First-principles data

We ran PET-OMat-S (machine-learned potential) on the rubidium zirconium bromide Rb₂ZrBr₆ (Fm3̄m, #225) and found that its formation energy from the elements is -1.78 eV atom⁻¹.
We ran r2SCAN meta-GGA on intermetallic La₂Pd₂Ag (Cmmm, #65) and found that its average DOS within approximately ±0.4 eV of the Fermi level is 0.687 states/eV per atom.
When AgIn3SbAsSe2 (Pm) (2 + 2 superlattice) is calculated with r2SCAN meta-GGA, the average volume per atom is 30.0 Å^3/atom.
When the cesium potassium barium antimonide CsKBa₂Sb₂ (P3̄m1, #164) (1 + 1 superlattice) is calculated with HSEsol, the B0 is 24 GPa.
When Ca2Cu2BiSb (P-4m2) (1 + 1 superlattice) is calculated with r2SCAN meta-GGA, the density is 6.301 g cm⁻³, the average distance from each atom to its closest neighbor is 2.834 Å, the a-axis lattice constant is 4.645 Å, the c is 6.570 Å, the average nearest-neighbor distance around Bi (CN = 4) is 2.879 Å and the average nearest-neighbor distance around Sb (CN = 4) is 2.811 Å.
We ran rVV10 on a sheet of MnSeTe (remark: doubtful) and found that its electron work function is 4.60 eV.
When TiAlRu (Pmma) (2 + 2 superlattice) is calculated with MACE-MPA-0 (machine-learned potential), the B0 is 133 GPa.
We ran vdW-DF-cx on the aluminum gallium nitride AlGaN₂ (P3m1, #156) (1 + 1 superlattice) and found that its hole conductivity effective mass (directional harmonic mean) is 0.626 m_e, its GH is 110.2 GPa, its VRH Young's modulus is 276.7 GPa, its ν (Hill average) is 0.256, its Vickers hardness HV from an empirical formula is 16.64 GPa and its polycrystalline longitudinal sound velocity is 8.497 km s⁻¹.
We ran HSE06 hybrid DFT on Zr₆Ge₂N (P3̄1m, #162) and found that its average DOS within approximately ±0.4 eV of the Fermi level is 0.601 states/eV per atom.
When intermetallic Ir₃PtCoNi (Pm, #6) (1 + 1 superlattice) is calculated with HSE06 hybrid DFT (remark: doubtful: it includes the strain energy of another functional's geometry), the formation energy from the elements is -0.02 eV atom⁻¹.
When YNi₂SiGe (P4/nmm, #129) (1 + 1 superlattice) is calculated with HSE06 hybrid DFT, the average volume per atom is 15.1 Å^3/atom.
We ran r2SCAN meta-GGA on the calcium manganese oxide CaMnO₂ (Pmmm, #47) (3 + 3 superlattice) and found that its maximum local spin moment is 4.538 μB.
As measured, NbN (phase not stated) has a band gap of 0 eV (a metal, no gap). When δ′-niobium nitride (P6₃/mmc, #194) is calculated with PBEsol+DMFT, the calculated bandgap is 0.00 eV.
When the hafnium titanium germanide HfTiGe (P4/mbm, #127) (1 + 1 superlattice) is calculated with PET-OMat-S (machine-learned potential), the average volume per atom is 18.0 Å^3/atom.
We ran r2SCAN meta-GGA on LaYN2 (P4/nmm) (4 + 4 superlattice) and found that its average volume per atom is 16.7 Å^3/atom.
When BeGa2Te4 (I-4) is calculated with DFT (PBEsol), the electron effective mass m* is 0.31 m_e.